When In5PAs4 (I-4m2) is calculated with LAK, the m_h* (harmonic average over directions) is 0.082 m_0.

We ran PBE+U on Co3 Fe3 O8 (#166) and found that its formation energy from the elements is -1.55 eV/atom.

We ran MS2 on Hg1 K1 Mg1 Nd1 (#216) and found that its V/N is 32.0 Å^3/atom.

We ran PET-MAD-S 1.6 (machine-learned potential) on In3Cu5O4 (Pm) (at 2 GPa) and found that its V/N is 14.7 Å^3/atom.